First-principles data

In₂AuPt₂La₃Mg (Amm2), silver at the indium position (AgIn), 1 in 8 | DFT-r2SCAN | unit-cell parameter a: 4.154 Å | b-axis lattice constant: 13.52 Å | c-axis length: 7.759 Å | average distance from the dopant site to its 12 nearest neighbors: 3.258 Å | volume change per atom: -0.411 %